Simulation summary

Crystal  Space group  Case  Theory  Remark  Result
hexagonal AlN  P6₃mc  wurtzite-type, sheared along [0001] on (101̄0) with the remaining stresses relaxed to zero  r²SCAN  -  volume change (at 1.4% shear strain) 0.0 %; volume change (at 3.5% shear strain) 0.0 %; volume change (at 7% shear strain) -0.1 %; volume change (at 10.5% shear strain) -0.2 %; volume change (at 14% shear strain) -0.3 %; volume change (at 17.5% shear strain) -0.5 %
cubic diamond (C)  -  Alᵢ defect, q = +2, 1 unpaired spin  HSE06  from a small supercell, whose images affect the defect strongly  distance from Al to C (the nearest C) 1.69 Å; stretching force constant between Al and C (the nearest C) 34.4 eV/Å²; distance from Al to C (the 2nd nearest C) 1.72 Å; stretching force constant between Al and C (the 2nd nearest C) 31.8 eV/Å²; distance from Al to C (the 3rd to 4th nearest C) 1.78 Å; stretching force constant between Al and C (the 3rd to 4th nearest C) 23.5 eV/Å²
RuO₄ on H-terminated 4H-SiC(0001), all top-layer Si dangling bonds capped by H  -  coverage 1.02 per nm², reacted: split into RuO (on C and Si) and 3 × OH (with H from the surface, on Si), 3 Ru-O bonds opened  HSE06-D3//r2SCAN+rVV10  not checked against measurements; other products may be lower  reactive adsorption energy from the gas (negative if exothermic) -6.05 eV
bixbyite In₂O₃  Ia3̄  Fᵢ defect, defect charge -1, concentration 1e20 cm⁻³, carrier-phonon scattering not included  HSE06 (partly with r2SCAN force constants) + T-matrix and Boltzmann transport  the same calculation in r2SCAN missed its lab check on dopants that give free carriers; the defect's scattering is probably a little low  reduction of the lattice thermal conductivity at 300 K 5.9 %; added thermal resistivity at 300 K 4.9 m K/kW
an extra Zn atom in amorphous silicon oxycarbide with 9% C and no H  -  mean over cells' lowest sites  HSE06 on r2SCAN geometries  not checked against measurements; the glass is a bond-switching model  transition level above valence band (+2/0) 2.27 eV
gas-phase reaction Zr(iBu)Cl3 → ZrHCl3 + Me2C=CH2  -  -  ωB97M(2)//PBE0-D3(BJ)  not checked against measurements; the saddle lies below the separated products  activation enthalpy at 298 K (one step) 99.8 kJ/mol
amorphous oxide with a metal composition of In:Ga:Zn = 1:3:6  -  Zn atom (bonded to 4 O at 1.95 to 2.05 Å), undefected host, quenched structure no. 2  r2SCAN with semicore states  such values missed their lab check; a learned potential made the glass; the sign means little, as η is near 1  quadrupole coupling C_Q of ⁶⁷Zn -7.4 MHz
gaseous NbCl5(AsH3)⁻  -  doublet, anion of: (arsine)pentachloroniobium  ωB97X-D3(BJ)  -  Hirshfeld charge on the Nb atom 0.49 e; least positive Hirshfeld charge on one Cl atom -0.36 e; most positive Hirshfeld charge on one Cl atom -0.28 e; Hirshfeld charge on the arsine ligand 0.10 e; Hirshfeld spin population on the Nb atom 0.78; lowest Hirshfeld spin population on one Cl atom 0.00